First-principles data

Task: estimate the r2SCAN meta-GGA result for silver indium aluminum selenide (AgInAl4Se8) (space group F-43m).
Answer: net magnetic moment μ 0.0 μ_B/atom

Task: estimate the r2SCAN meta-GGA result for Zn2Ni3SnO8 (space group C2/m).
Answer: bulk elastic modulus 180 GPa

Q: What does r2SCAN meta-GGA give for Ca8Mn3N8 (space group C2/m)?
A: The net magnetic moment μ is 0.1 μ_B/atom.

Q: What does HSE06 hybrid DFT give for intermetallic BaCaSn (space group Pnma)?
A: The volume per atom is 38 A^3/atom.

Q: What does DD-RSH-CAM with spin-orbit coupling give for CsZr2As3O12 (space group R-3c)?
A: The theoretical band gap is 9.0 eV.

Q: What does r2SCAN meta-GGA give for a dilute Al solute in Ti5TaN6 (space group C2/m)?
A: The enthalpy of solution of Al substituting for N is 6.58 eV, the solution energy of Al on the N site at saturation is 7.51 eV and the ΔV per Al-for-N substitution is 12.9 Å³.

Q: What does r2SCAN meta-GGA give for magnesium tungsten carbide (Mg31WC48) (space group Cm)?
A: The bulk elastic modulus is 119 GPa.

Task: estimate the vdW-DF-cx result for Sc2GeTe4 (space group C2/m).
Answer: volume per atom 29 A^3/atom

Task: estimate the r2SCAN meta-GGA result for Hf2GaC (space group P63/mmc).
Answer: density ρ 11.24 g/cm3, decomposition energy ΔEd (compound minus competing phases) 19 meV per atom, cohesive energy 6.69 eV per atom and density of states at the Fermi level 0.25 per eV per atom

Task: estimate the r²SCAN+D4 result for CuAlP2S6 (space group R3).
Answer: rigidity modulus 22 GPa and Young's modulus of elasticity 55 GPa

Q: What does r²SCANh give for Al9In8BiAg18O36 (space group P-3m1)?
A: The net magnetic moment μ is 0.0 μ_B/atom.

Q: What does r²SCAN+rVV10 give for the (310) surface plane of L12 Zn3Nb?
A: The surface energy σ is 2.5 J m⁻².

Q: What does r2SCAN meta-GGA give for CaMg2Bi2 (space group P-3m1)?
A: The r2SCAN electronic dielectric constant is 10.78.

Task: estimate the r2SCAN meta-GGA result for manganese gold nitride (Mn7AuN2) (space group P4/mmm).
Answer: rigidity modulus 93 GPa and Young's modulus of elasticity 228 GPa

Task: estimate the r²SCAN+U result for the (02-21) surface plane of Co3Cu3Te2O12 (space group R-3) (on: cation) (remark: with the NH3 split).
Answer: adsorption energy of NH3 at a cation site -2.51 eV

Task: estimate the DFT (PBEsol) result for scandium hafnium tantalum germanide (ScHf4TaGe4) (space group P4/m).
Answer: rigidity modulus 86 GPa and Young's modulus of elasticity 214 GPa

Task: estimate the r2SCAN meta-GGA result for Rb2ZnAlF7 (space group Imma).
Answer: ΔHf -3.2 eV per atom

Q: What does HSE06 hybrid DFT give for thallium bismuth sulfide (TlBiS2) (space group P2_1/c)?
A: The theoretical band gap is 1.7 eV.
Experimentally, TlBiS2 (R-3m) has a band gap of 0.4 eV.

Q: What does r2SCAN meta-GGA give for BaCu2Te2 (space group Pnma)?
A: The density ρ is 6.67 g/cm3, the decomposition energy ΔEd (compound minus competing phases) is 28 meV per atom and the cohesive energy is 3.74 eV per atom.

Q: What does r2SCAN meta-GGA give for indium bismuth arsenide (In2BiAs) (space group I-42d) (face: (0 0 1))?
A: The area-weighted mean surface energy from the Wulff construction is 0.42 J m⁻², the area fraction of the dominant facet family in the Wulff shape is 63 %, the ECS flatness is 1, the elongation of the Wulff shape is 1, the sphericity of the equilibrium crystal shape is 0.91 and the energy of formation for a particle 5 nanometres in size is -0.101 eV per atom.

Task: estimate the r2SCAN meta-GGA result for Sr3Ga2O6 (space group P1).
Answer: volume per atom 16 A^3/atom

Task: estimate the r2SCAN meta-GGA result for intermetallic Y3HfIr4 (space group P4/mmm).
Answer: rigidity modulus 53 GPa and Young's modulus of elasticity 144 GPa

Q: What does r2SCAN meta-GGA give for intermetallic TaMo7 (space group Immm)?
A: The bulk elastic modulus is 265 GPa.

Task: estimate the r2SCAN meta-GGA result for Eu3GeO (space group Imma).
Answer: ΔHf -1.6 eV per atom